Relaxed structures from a DFT study of the aqueous cleavage of the Mo-O bond of MoO2(OH)-OMoO2OH (a cluster model of MoO3) by two HF; 3 further explicit waters, its parts already together

They can include metastable forms and fragments. Learned potentials proposed many of the starting structures.

An intermediate (2 F, 10 H, 2 Mo and 10 O atoms, singlet), relaxed in B3LYP-D4 in a continuum of water:
24
pbc="F F F"
O -1.415 -0.28 0.795
Mo 0.281 1.233 1.177
O 1.334 2.557 0.978
O -0.24 1.361 2.794
O 1.38 -0.237 1.197
Mo 1.987 -2.081 1.009
O 3.471 -1.697 0.256
O 2.389 -2.39 2.628
O 1.14 -1.736 -1.286
F -0.03 -2.447 1.041
F 1.953 -3.904 0.373
O -1.441 2.407 0.525
O 0.327 0.848 -1.066
O -2.106 1.761 -1.952
H -0.49 1.045 -1.576
H 1.812 -1.874 -1.974
H -2.879 1.186 -2.073
H 0.396 -2.314 -1.525
H -1.326 3.367 0.622
H 0.579 -0.089 -1.258
H -1.014 -1.187 0.884
H -2.128 -0.232 1.451
H -2.189 2.46 -2.62
H -1.791 2.245 -0.399

An intermediate (2 F, 10 H, 2 Mo and 10 O atoms, singlet), relaxed in B3LYP-D4 in a continuum of water:
24
pbc="F F F"
O 2.659 -1.47 0.03
Mo 1.906 -0.289 0.993
O 3.059 0.939 1.217
O 1.98 -1.037 2.753
O 0.889 0.529 -0.567
Mo 0.31 -0.086 -2.624
O 1.792 -0.84 -2.942
O -0.582 -0.28 -4.056
O -1.583 0.959 -1.79
F -0.491 -1.566 -1.649
F 0.823 1.734 -2.903
O -2.16 0.805 0.859
O 0.282 1.026 1.983
O 0.037 -1.718 0.958
H 1.504 -1.871 2.898
H -2.398 0.732 -2.265
H -2.785 1.498 1.125
H -1.797 0.89 -0.823
H -2.608 -0.032 1.066
H -0.303 -1.774 0.038
H -0.711 -1.423 1.501
H -0.643 0.939 1.63
H 0.596 1.434 -0.375
H 0.225 0.9 2.943

An intermediate (2 F, 10 H, 2 Mo and 10 O atoms, singlet), relaxed in B3LYP-D4 in a continuum of water:
24
pbc="F F F"
O 1.124 0.6 1.042
Mo 1.004 -1.524 -0.176
O 2.563 -1.127 -0.731
O 0.66 -3.038 -0.861
O -0.059 -0.387 -1.268
Mo -1.66 0.47 -1.76
O -1.84 -0.068 -3.363
O -2.777 -0.463 -0.863
O -1.222 1.65 0.212
F 2.012 -0.541 3.374
F -2.661 2.11 -1.939
O 1.563 -2.152 1.638
O -0.049 2.029 -2.467
O -0.984 -1.582 1.05
H -0.288 2.967 -2.38
H -0.376 1.356 0.633
H 1.821 1.151 0.647
H -1.156 2.612 0.112
H 1.849 -1.269 2.678
H 0.811 1.934 -2.026
H 1.382 0.489 1.982
H -1.774 -1.253 0.571
H -0.961 -1.095 1.89
H 1.018 -2.868 2.005

The products' complex (2 F, 10 H, 2 Mo and 10 O atoms, singlet), relaxed in B3LYP-D4 in a continuum of water:
24
pbc="F F F"
O 0.39 -0.61 -2.302
Mo 0.871 -1.809 -1.197
O 1.26 -3.23 -2.067
O 2.374 -1.281 -0.245
O -0.522 -2.172 -0.014
Mo -1.414 2.035 -0.066
O -2.278 1.245 -1.296
O -2.15 3.532 0.201
O 0.262 1.397 1.05
F 0.055 2.645 -1.117
F -2.18 1.085 1.4
O 2.747 1.335 0.05
O 0.058 -0.814 2.378
O -2.936 -1.458 -0.601
H 2.573 -0.303 -0.138
H 1.175 1.445 0.652
H 2.906 1.811 -0.782
H 0.198 0.551 1.614
H 3.463 1.606 0.649
H -2.841 -0.563 -0.982
H -3.291 -2.006 -1.319
H -0.147 -1.424 1.635
H -1.483 -1.901 -0.234
H 0.91 -1.118 2.729

The products' complex (2 F, 10 H, 2 Mo and 10 O atoms, singlet), relaxed in B3LYP-D4 in a continuum of water:
24
pbc="F F F"
O -0.242 -2.014 0.415
Mo -0.456 -1.06 2.495
O 0.503 -2.328 3.09
O -0.651 0.012 3.795
O -1.241 0.603 1.171
Mo 0.83 0.478 -2.371
O 1.696 -0.983 -2.378
O 0.025 0.513 -3.872
O -2.192 -1.792 2.379
F 2.267 1.68 -2.83
F 1.361 1.068 -0.469
O -0.775 -0.083 -1.337
O -0.228 2.616 -2.04
O 1.354 -0.107 1.778
H -0.136 3.237 -2.781
H 0.117 3.088 -1.265
H -0.448 -1.405 -0.346
H -2.302 -2.647 1.928
H -1.587 -0.175 -1.861
H -1.101 0.49 0.187
H 0.653 -2.351 0.248
H 2.134 -0.688 1.782
H 1.343 0.358 0.884
H -0.922 1.491 1.4

The products' complex (2 F, 10 H, 2 Mo and 10 O atoms, singlet), relaxed in B3LYP-D4 in a continuum of water:
24
pbc="F F F"
O 0.287 0.526 -1.615
Mo -0.112 2.038 -0.44
O 1.067 1.594 0.723
O -1.367 3.086 0.57
O 0.552 3.343 -1.304
Mo 1.113 -2.853 0.785
O 1.131 -4.158 -0.295
O 0.546 -3.517 2.238
O 1.159 -0.856 1.976
F -0.546 -2.077 0.155
F 2.976 -2.771 1.174
O 1.844 -1.361 -0.731
O -1.521 0.409 0.527
O -1.913 2.035 -1.967
H 1.137 0.013 1.509
H 0.503 -0.795 2.688
H 2.686 -0.921 -0.531
H -1.915 2.611 1.216
H 1.224 -0.652 -1.089
H -2.528 2.772 -1.814
H -2.465 1.235 -1.962
H -1.196 -0.509 0.392
H -0.218 0.396 -2.432
H -2.444 0.412 0.227

The reactants' complex (2 F, 10 H, 2 Mo and 10 O atoms, singlet), relaxed in B3LYP-D4 in a continuum of water:
24
pbc="F F F"
O -0.919 -1.223 -4.283
Mo -0.485 -0.68 -2.733
O -0.119 -2.146 -1.688
O 0.897 0.317 -2.872
O -1.894 0.315 -1.984
Mo -2.406 1.124 -0.362
O -1.225 2.269 0.104
O -2.622 -0.141 0.946
O -3.888 1.929 -0.583
F -0.727 -0.955 2.351
F 0.666 0.744 3.127
O 2.287 0.399 1.08
O 1.045 -1.865 0.621
O 1.458 1.961 -0.67
H 1.955 1.076 0.321
H 0.378 -2.05 -0.802
H 0.018 -0.002 2.814
H -1.845 -0.463 1.535
H 1.793 0.641 1.911
H 1.927 -0.515 0.834
H 0.332 -1.665 1.285
H 1.488 -2.672 0.93
H 1.346 1.433 -1.491
H 0.54 2.169 -0.39

The reactants' complex (2 F, 10 H, 2 Mo and 10 O atoms, singlet), relaxed in B3LYP-D4 in a continuum of water:
24
pbc="F F F"
O 1.248 -3.462 -0.326
Mo 2.345 -2.119 0.324
O 3.529 -2.83 1.319
O 3.116 -1.306 -0.961
O 1.362 -0.875 1.308
Mo 0.665 0.892 1.272
O 2.08 1.82 1.365
O -0.07 1.049 2.789
O -1.223 -0.17 0.563
F -0.166 -2.875 -2.414
F -0.86 -0.726 -1.977
O 0.977 0.842 -0.994
O -0.45 2.585 0.557
O -2.988 1.952 0.848
H 0.717 -3.288 -1.16
H -1.214 -0.471 -0.382
H -1.448 2.496 0.632
H -0.497 -1.873 -2.224
H 1.859 0.499 -1.225
H 0.331 0.27 -1.49
H -3.4 2.17 1.7
H -0.246 2.839 -0.36
H -3.641 2.193 0.171
H -2.026 0.388 0.667
